Ba2AgAuAs2 (P-6m2, no. 187) | DFT-PBEsol | formation energy from the elements -0.88 eV per atom
ordered PtNiGe0.5Si0.5 (P4mm, no. 99) | DFT-r2SCAN | length of lattice vector a 3.593 Å | unit-cell edge length c 6.094 Å | mass density 12.84 g/cc | average nearest-neighbour interatomic distance 2.344 Å
ZrRuFeSn (F-43m), +2.4% uniaxial strain along [110], other dimensions held | DFT-PBEsol | DOS within ~0.2 eV of EF 0.184 states/eV per atom | Fermi velocity averaged over the Fermi surface 1.988 10⁵ m/s | E_strained − E_unstrained 8.963 meV per atom | uniaxial tensile stress (negative in compression) 7.446 GPa
Ag2SnSeTe2 (Cmc2_1, no. 36) | DFT-PBEsol (remark: without LO-TO splitting) | highest Γ-point phonon frequency 193 cm^-1
GaAl2B2Sb5 (R3m), -0.5% uniaxial strain along [0001] | r2SCAN0 | E_strained − E_unstrained 0.271 meV per atom | uniaxial tensile stress (negative in compression) -0.745 GPa
Ti3Nb3Pt2 (Pmm2) | DFT-PBEsol | formation energy from the elements -0.59 eV per atom
Ta2W2MoN5 (P3m1) | DFT-PBEsol | bulk modulus K 378 GPa
Y2O2Se (P-3m1) | DFT-r2SCAN | length of lattice vector a 3.832 Å | unit-cell edge length c 6.805 Å | mass density 5.540 g/cc | average nearest-neighbour interatomic distance 2.415 Å | minimum first-shell distance around O 2.276 Å | maximum first-shell O–neighbour separation r_max 2.284 Å
Sc4Nb3VSi4 (I-42m, no. 121) | PBEsol+SOC (remark: doubtful: it includes the strain energy of another functional's geometry) | mixing enthalpy with respect to P4/nmm ScNbSi and P4/nmm ScVSi 6.540 meV per atom
BiGaS3 (P2_1/m, no. 11) | DFT-PBEsol | formation energy from the elements -0.51 eV per atom
Kr (krypton) (Pm-3n, no. 223), external pressure of 6 GPa | rVV10 | computed E_gap 6.63 eV; vs experimental value: Kr (solid, Fm-3m) at ambient pressure: band gap = 11.7 eV
CuAlSnSe4 (I-4, no. 82), ε_biax = +2% in the (001) plane, all other strains zero | DFT-HSE06 | computed Eg^dir 1.820 eV | E_strained − E_unstrained 4.208 meV per atom | direction-averaged in-plane stress σip (positive for tension) 1.273 GPa